MgHf3Ir2NiIn2 in #38 was studied in PBEsol+DMFT, where its largest lasting moment of a d shell in the paramagnet equals 0.035 μB, its largest instantaneous moment of a d shell equals 0.931 μB and its mass enhancement of the quasiparticles equals 1.034.
Ru3Ni in Cmmm (on the lattice of Fe3Ni) was studied in PBEsol+DMFT, where its largest lasting moment of a d shell in the paramagnet equals 0.216 μB, its largest instantaneous moment of a d shell equals 1.563 μB and its mass enhancement of the quasiparticles equals 1.335.